β-silicon carbide, substitutional I impurity at the C site, charge state +1, free-carrier scattering neglected, defect concentration 1 × 10²⁰ cm⁻³; r2SCAN + T-matrix and Boltzmann transport (remark: this method missed its lab check on dopants that give free carriers; the defect's scattering is probably a little low; may not be converged in the phonon mesh); lattice thermal conductivity κL at 300 K for a boundary mean free path of 20 nm 29.2 W/m-K; lattice thermal conductivity κL at 300 K for a boundary mean free path of 100 nm 63.1 W/m-K; lattice thermal conductivity κL at 300 K for a boundary mean free path of 1000 nm 98.3 W/m-K